Computed values

optB88-vdW predicts that an Al substitutional on Co (Al_Co) in MgLa2Co2 in P4/mbm, no. 127 (1 of 12 replaced) (remark: doubtful: it includes the strain energy of another functional's geometry) has a substitution energy E_sub of 0.3 eV.
r²SCAN+D3(BJ)-ATM predicts that Sb substituting for Hg in Mg2HgS3 in Fdd2 (1 in 4) (remark: doubtful: it includes the strain energy of another functional's geometry) has a substitution energy E_sub of 1.7 eV.
r²SCAN+rVV10 predicts that a Sb substitutional on Sn (Sb_Sn) (site 1 of 2) in MoReSn2S8 in P1, no. 1 (1 of 6 replaced) has a substitution energy E_sub of 0.6 eV.
BLYP predicts that Ge substituting for Ag in Ag in Fm-3m (1 in 27) (remark: doubtful: it includes the strain energy of another functional's geometry) has a substitution energy E_sub of 0.5 eV.
GGA-PBEsol gives a Sn substitutional on Cu (Sn_Cu) in Pt7Cu in Fm-3m, no. 225 (1 of 4 replaced) (remark: doubtful) a substitution energy E_sub of -1.1 eV.
r²SCAN gives an In substitutional on Ta (In_Ta) in TaAs in I41md, no. 109 (1 of 18 replaced) a substitution energy E_sub of 3.5 eV.
r²SCAN+rVV10 gives an In substitutional on Nb (In_Nb) in L10 NbIr (1 of 16 replaced) a substitution energy E_sub of 0.9 eV.
PET-OMAD-S (machine-learned potential) predicts that a Zn substitutional on Ga (Zn_Ga) in Pt4GaSi in P4/mmm, no. 123 (1 of 4 replaced) has a substitution energy E_sub of 0.7 eV.
r²SCAN predicts that Fe substituting for Cr in La2Cr2C3 in C2/m (1 in 8) has a substitution energy E_sub of 0.5 eV.
r²SCAN+rVV10+SOC gives a Ga substitutional on Au (Ga_Au) in Au4Cu4Ge in I4/mmm, no. 139 (1 of 12 replaced) (remark: doubtful: it includes the strain energy of another functional's geometry) a substitution energy E_sub of -0.3 eV.
r²SCAN gives an Al substitutional on Pd (Al_Pd) in L12 VPd3 (1 of 24 replaced) a substitution energy E_sub of -1.4 eV.
rev-vdW-DF2 gives Cd substituting for Nb (5-fold site) in Ba2Nb5O9 in P4/mmm (1 in 10) (remark: doubtful: it includes the strain energy of another functional's geometry) a substitution energy E_sub of 2.9 eV.
HSE predicts that a Bi substitutional on Te (Bi_Te) (4-fold site) in InGaSTe in Pm, no. 6 (1 of 8 replaced) (remark: doubtful: it includes the strain energy of another functional's geometry) has a substitution energy E_sub of 1.7 eV.
GGA-PBEsol predicts that a Ti substitutional on vanadium (Ti_V) (site 2 of 2) in Sc3VO6 in R-3, no. 148 (1 of 4 replaced) has a substitution energy E_sub of -2.0 eV.
r²SCAN+D3(BJ) gives a Rb substitutional on Ba (Rb_Ba) in ordered Ba0.5Ca0.5O in Pnma, no. 62 (1 of 8 replaced) (remark: doubtful: it includes the strain energy of another functional's geometry) a substitution energy E_sub of 4.1 eV.
GGA-PBEsol gives a Fe substitutional on Cu (Fe_Cu) in MoCuAl4 in P4/mmm, no. 123 (1 of 4 replaced) a substitution energy E_sub of 0.7 eV.
HSE gives an Al substitutional on Ni (Al_Ni) in NiSi in Pmmn, no. 59 (1 of 16 replaced) a substitution energy E_sub of 2.7 eV.
vdW-DF-cx predicts that a Hg substitutional on Al (Hg_Al) in BaLaAl2Ge2 in P-3m1, no. 164 (1 of 8 replaced) (remark: doubtful: it includes the strain energy of another functional's geometry) has a substitution energy E_sub of -0.5 eV.
DFT-LDA gives a Cl substitutional on Se (Cl_Se) (site 1 of 2) in 3R-NbSe2 in R3m, no. 160 (1 of 32 replaced) (remark: doubtful: it includes the strain energy of another functional's geometry) a substitution energy E_sub of -1.2 eV.
HSE gives Hg substituting for Cd (site 5 of 6) in Cd6SSe2Te3 in Cm (1 in 18) (remark: doubtful: it includes the strain energy of another functional's geometry) a substitution energy E_sub of 1.0 eV.
rVV10 gives a Tl substitutional on In (Tl_In) in SrInP in P3m1, no. 156 (1 of 9 replaced) (remark: doubtful: it includes the strain energy of another functional's geometry) a substitution energy E_sub of 0.2 eV.
SOGGA gives a Bi substitutional on Ge (Bi_Ge) (site 1 of 2) in YGe2NbO8 in I-4m2, no. 119 (1 of 6 replaced) (remark: doubtful) a substitution energy E_sub of 4.3 eV.
mBEEF predicts that a Br substitutional on Se (Br_Se) (site 1 of 6) in Cd2Zn2Se3Te in Cm, no. 8 (1 of 12 replaced) (remark: doubtful: it includes the strain energy of another functional's geometry) has a substitution energy E_sub of 1.1 eV.
optB88-vdW gives Si substituting for Ga (next to 4 Sb) in InGa3P2Sb2 in P-4m2 (1 in 12) (remark: doubtful) a substitution energy E_sub of 1.0 eV.